First-principles data

| Formula | System | Theory | Remark | Ground-state q_Bader(Al) [e] | Bader charge of Al with the core hole (hole charge included) [e] |
|---|---|---|---|---|---|
| amorphous Al2O3 surface with OH at an areal density of 7.2 nm⁻² | surface Al atom (bonded to 4 O; 3.1 Å below the adsorbate-free surface's top heavy atom) beside reacted Mo(NMe2)4 (turned into C8H25MoN4 (with H from the slab, on O)), θ = 0.90 nm⁻² | r2SCAN on r2SCAN+rVV10 geometries | one small patch, and a learned potential made the glass; the surface is metastable, as it has a lower form; other products may be lower | 2.48 | 2.93 |